Calculated properties

Within r2SCAN shifted to the HSE06 gap, manganese mononitride (MnN) (P-1) is found to have a real part of the refractive index at 589 nm with the electric field 42° off the b axis of 4.20, a real part of the refractive index at 589 nm with the electric field 48° off the b axis of 4.77 and a n(589 nm) at 36° from the a axis of 5.08.
Within r2SCAN+rVV10 shifted to the HSE06 gap, C13H12ClN3O3 (Cc) is found to have a refractive index nb at 589 nm of 1.66, a refractive index at 589 nm at 3° to the c axis of 1.93 and an index of refraction at 589 nm approximately perpendicular to the bc-plane of 2.28.